Computed values

1. Al₇BN₈ (Cm, monoclinic), La_B, chemically ordered alloy, growth conditions giving the lowest formation energy, Δμ(La) = -1.24 eV, Δμ(B) = -0.52 eV with respect to elemental La and B: r²SCAN with HSE06 band edges + a polaron self-interaction correction (remark: the host itself is unstable; the chemical potentials are unsure; not converged with the cell's size; not checked against measurements) formation energy (charge +1, Fermi level at VBM) -0.52 eV
2. B-Ta2O5 (C2/c), In on Ta's site, in the growth that favours it most, with chemical potentials relative to the elements of -3.33 eV for In and -8.07 eV for Ta: r²SCAN with HSE06 band edges + a polaron self-interaction correction (remark: not checked against measurements) formation energy (charge -1, Fermi level at VBM) 5.03 eV